Crystal, Symmetry, Case, Functional, Remark, Theoretical energy gap [eV], measured
tetragonal SrFe₂As₂, I4/mmm, "(101) face, 7.5 Å film", r2SCAN, doubtful, 0.00, -
orthorhombic Ba₂Sr₂MoRuO₈, Amm2, -, r2SCAN, -, 0.32, -
hexagonal NbSe₂, P6₃/mmc, "sheet, 5 layers", LDA (VWN), -, 0.00, "bulk NbSe2 (2H, P63/mmc): band gap 0 eV (a metal, no gap)"
PbSnSSe, R3m, "(11-20) surface, 4.2 Å film", HSE06, -, 1.91, -
hexagonal TiPdGe, P6̄2m, -, vdW-DF-cx, -, 0.00, -
orthorhombic Sn₂SiGeO₈, Immm, -, r2SCAN+rVV10, -, 2.33, -
LuAlO3, R3c, "(11-20) surface, 7.9 Å film", PBE, -, 3.60, -
SnPtS3Se, Pm, "sheet, 1 layer", HSE06@PBE, -, 2.02, -
orthorhombic Si₂CGe, Pmn2₁, "(110) face, 12.7 Å film", r2SCAN, -, 0.36, -
1T-VS₂, P3̄m1, "sheet, 2 layers", rev-vdW-DF2, -, 0.00, -
diamond-cubic Ge, Fd-3m, -, LDA, -, 0.29, -
tetragonal SnPb₂S₃, I4/mmm, "(110) face, 11.9 Å film", r2SCAN, -, 1.42, -